Formula & Case & Functional & Remark & Optical permittivity normal to (0001) \\
\hline
bulk crystalline GaN with a wurtzite lattice & mechanically free & PBEsol on r2SCAN+rVV10 geometries & not checked against measurements & 5.9 \\